## A15 Ti3Ir
PBEsol+DMFT results
largest long-lived d-shell local moment in the paramagnetic state: 0.197 Bohr magnetons
maximum equal-time d-shell moment: 1.634 Bohr magnetons
m*/m_band: 1.195

## cubic Ti6Al2C (space group Fm-3m)
PBEsol+DMFT results
largest long-lived d-shell local moment in the paramagnetic state: 0.266 Bohr magnetons
maximum equal-time d-shell moment: 1.635 Bohr magnetons
m*/m_band: 1.222

## MnFe3Ni3 (space group R3m)
PBEsol+DMFT results
largest long-lived d-shell local moment in the paramagnetic state: 2.546 Bohr magnetons
maximum equal-time d-shell moment: 3.072 Bohr magnetons

## trigonal NiCo2Pt (space group P3m1)
PBEsol+DMFT results
largest long-lived d-shell local moment in the paramagnetic state: 1.036 Bohr magnetons
maximum equal-time d-shell moment: 1.715 Bohr magnetons
m*/m_band: 2.416

## rhombohedral LaCuO3, arsenic substitutional on copper (As_Cu), x_As = 25%
PBEsol+DMFT results
largest long-lived d-shell local moment in the paramagnetic state: 0.535 Bohr magnetons
maximum equal-time d-shell moment: 0.974 Bohr magnetons

## delafossite AgAlO2 (space group R-3m), ruthenium substitutional on aluminum (Ru_Al), 1 out of 7
PBEsol+DMFT results
largest long-lived d-shell local moment in the paramagnetic state: 0.933 Bohr magnetons
maximum equal-time d-shell moment: 1.364 Bohr magnetons

## calcium titanate-type MgAl2O4, cobalt substitutional on magnesium (Co_Mg), 1 out of 6
PBEsol+DMFT results
largest long-lived d-shell local moment in the paramagnetic state: 2.884 Bohr magnetons
maximum equal-time d-shell moment: 2.905 Bohr magnetons

## trigonal Hf2TiV2S10 (space group P-3m1)
PBEsol+DMFT results
largest long-lived d-shell local moment in the paramagnetic state: 0.832 Bohr magnetons
maximum equal-time d-shell moment: 1.900 Bohr magnetons

## MnFe6Al5, (010) surface slab, t_film ≈ 12 Å, surface ∥ parent {110}_cubic, outermost Al → Mg
PBEsol+DMFT results
largest long-lived d-shell local moment in the paramagnetic state: 1.606 Bohr magnetons
maximum equal-time d-shell moment: 2.443 Bohr magnetons
m*/m_band: 3.011

## rhombohedral Ta2VFe3 (space group R-3m), neutral tantalum-on-vanadium antisite defect (Ta_V), periodic cell with 24 atoms
PBEsol+DMFT results
largest long-lived d-shell local moment in the paramagnetic state: 0.647 Bohr magnetons
maximum equal-time d-shell moment: 1.905 Bohr magnetons

## hexagonal MnCoGe(10-10) surface (space group P6_3/mmc), d_slab = 7.0 Å
PBEsol+DMFT results
largest long-lived d-shell local moment in the paramagnetic state: 2.977 Bohr magnetons
maximum equal-time d-shell moment: 3.273 Bohr magnetons

## B1 ZrN, palladium substitutional on zirconium (Pd_Zr), 1 out of 16
PBEsol+DMFT results
largest long-lived d-shell local moment in the paramagnetic state: 0.000 Bohr magnetons
maximum equal-time d-shell moment: 0.718 Bohr magnetons

## triclinic V2Ga3 (space group P-1)
PBEsol+DMFT results
largest long-lived d-shell local moment in the paramagnetic state: 0.203 Bohr magnetons
maximum equal-time d-shell moment: 1.900 Bohr magnetons
m*/m_band: 1.275

## monoclinic MnCo2CuN (space group P2/m)
PBEsol+DMFT results
largest long-lived d-shell local moment in the paramagnetic state: 3.290 Bohr magnetons
maximum equal-time d-shell moment: 3.504 Bohr magnetons

## RhIn4 (space group P4/mmm), (001) surface, 12.0 Å film
PBEsol+DMFT results
largest long-lived d-shell local moment in the paramagnetic state: 0.054 Bohr magnetons
maximum equal-time d-shell moment: 1.121 Bohr magnetons
m*/m_band: 1.039

## scheelite-type YVO4 (space group I4_1/a), nickel substitutional on vanadium (Ni_V), x_Ni = 25%
PBEsol+DMFT results
largest long-lived d-shell local moment in the paramagnetic state: 0.850 Bohr magnetons
maximum equal-time d-shell moment: 1.480 Bohr magnetons